{"formula": "SrCaAuP", "sg": "Cm, No. 8", "xc": "HSE06 hybrid DFT", "bulk modulus K [GPa]": 32}
{"formula": "Ba5As2", "sg": "C2/c, No. 15", "xc": "SevenNet-l3i5 (machine-learned potential)", "bulk modulus K [GPa]": 15}
{"formula": "FeCo3", "sg": "I4/mmm", "xc": "DFT (PBEsol)", "bulk modulus K [GPa]": 229}
{"formula": "BaZnSe2", "sg": "P42/m, No. 84", "xc": "MACE-MPA-0 (machine-learned potential)", "bulk modulus K [GPa]": 24}
{"formula": "YSc2Pd4Zn", "sg": "R-3m", "xc": "DFT (PBEsol)", "bulk modulus K [GPa]": 102}
{"formula": "In6AlGaPtO8", "sg": "F-43m, No. 216", "xc": "r2SCAN meta-GGA", "bulk modulus K [GPa]": 146}
{"formula": "MgAg2SnTe3Se", "sg": "Cm, No. 8", "xc": "SevenNet-l3i5 (machine-learned potential)", "bulk modulus K [GPa]": 37}
{"formula": "Hf2TiTe6", "sg": "C2/m, No. 12", "xc": "rVV10", "bulk modulus K [GPa]": 28}
{"formula": "Hg2Zn3Se3STe", "sg": "Pm, No. 6", "xc": "Stillinger-Weber (force field)", "bulk modulus K [GPa]": 70}
{"formula": "Hf2Nb3TiC6", "sg": "C2/m, No. 12", "xc": "DFT (PBEsol)", "bulk modulus K [GPa]": 286}
{"formula": "Pd2AuCu2", "sg": "C2/m, No. 12", "xc": "EAM (force field)", "bulk modulus K [GPa]": 154}
{"formula": "CrRh8", "sg": "I4/mmm, No. 139", "xc": "MACE-MPA-0 (machine-learned potential)", "bulk modulus K [GPa]": 279}
{"formula": "Cu2ZnI4", "sg": "I-42m, No. 121", "xc": "PET-MAD-S 1.6 (machine-learned potential)", "bulk modulus K [GPa]": 24}
{"formula": "ZnHg4Se2Te3", "sg": "Cm", "xc": "MACE-MPA-0 (machine-learned potential)", "bulk modulus K [GPa]": 37}
{"formula": "ordered Sr0.5Ca0.5Ga", "sg": "Amm2, No. 38", "xc": "DFT (PBEsol)", "bulk modulus K [GPa]": 34}
{"formula": "W7Cr6", "sg": "R-3m", "xc": "DFT (PBEsol)", "bulk modulus K [GPa]": 303}
{"formula": "silver aluminium telluride", "sg": "I-42d, No. 122", "xc": "DFT (PBEsol)", "bulk modulus K [GPa]": 51}
{"formula": "Mg3Pd4Al2", "sg": "P-3m1, No. 164", "xc": "SevenNet-0 (machine-learned potential)", "bulk modulus K [GPa]": 108}
{"formula": "ZrAuNi4", "sg": "F-43m, No. 216", "xc": "SevenNet-0 (machine-learned potential)", "bulk modulus K [GPa]": 183}
{"formula": "Sn2GeSi", "sg": "P21/m", "xc": "DFT (PBEsol)", "bulk modulus K [GPa]": 56}
{"formula": "CaPbTe2", "sg": "P4/mmm", "xc": "DFT (PBEsol)", "bulk modulus K [GPa]": 43}
{"formula": "CaRh3Ge2", "sg": "P6/mmm, No. 191", "xc": "r2SCAN meta-GGA", "bulk modulus K [GPa]": 151}
{"formula": "HgB2SnO6", "sg": "R-3, No. 148", "xc": "SevenNet-l3i5 (machine-learned potential)", "bulk modulus K [GPa]": 121}
{"formula": "BeCd3S2Te2", "sg": "R3m, No. 160", "xc": "DFT (PBEsol)", "bulk modulus K [GPa]": 53}